Computed values

When the band of the C-C stretch of CH bonded to two C and Ru (mixed with the bend of CH bonded to two C and Ru; 3 modes per cell) at the reacting site before the step O-H* + O-Ru(EtCp)* → (O)2Ru* + EtCpH (earlier: Ru(EtCp)(dmpd) binds at O-H and loses dmpd as Hdmpd; dmpd = 2,4-dimethylpentadienyl) on amorphous SiO2 with 4.1 OH/nm² (in-plane cell area of 1.5 nm²) is calculated with rev-vdW-DF2 (remark: such values missed their lab check in r2SCAN+rVV10; one small patch, and a learned potential made the glass), the intensity-weighted mean harmonic frequency is 1362 cm^-1.